DFT results

Q: What does DFT-PBE give for a nanosheet of TaNbSe₂S₂I₄ (in-plane uniaxial ε = +0.75%, ⊥ shortest lattice translation) (remark: doubtful)?
A: The CBM effective mass is 1.02 m_e.

Q: What does DFT (r2SCAN) give for CdMgSSe (P3m1) (+1.5% uniaxial strain along [1-100])?
A: The CBM effective mass is 0.19 m_e.

Q: What does DFT (LDA) give for SnS (Cmce)?
A: The CBM effective mass is 0.16 m_e.
When SnS (Pnma) is measured, the electron mass is 0.45 m_e (density-of-states, approximate).

Q: What does DFT-PBEsol give for Sn2Pt2S7Se (Cm)?
A: The CBM effective mass is 0.43 m_e.

Q: What does PBE+SOC give for CaMgAsBr (Pmm2)?
A: The CBM effective mass is 0.21 m_e.

Q: What does DFT (r2SCAN) give for GeSi₂O₆ (C2) (under biaxial strain of +1.5% in the (100) plane)?
A: The CBM effective mass is 0.53 m_e.

Q: What does PBE+SOC give for ordered Mg₀.₅Cd₀.₅Te (P3m1)?
A: The CBM effective mass is 0.12 m_e.

Q: What does DFT (r2SCAN) give for NaCrMn₃O₈ (P1̄) (remark: doubtful)?
A: The CBM effective mass is 1.23 m_e.

Task: estimate the r2SCAN+rVV10 result for Sn₄SSe₂Te (Pm) (remark: doubtful).
Answer: CBM effective mass 0.28 m_e

Q: What does DFT-PBE give for NaTaO₃ (R3̄)?
A: The CBM effective mass is 2.07 m_e.

Task: estimate the DFT (r2SCAN) result for KBiZr₂O₆ (Fm3̄m) (remark: doubtful).
Answer: CBM effective mass 0.28 m_e

Task: estimate the DFT-PBEsol result for CuCNO (R3m).
Answer: CBM effective mass 0.63 m_e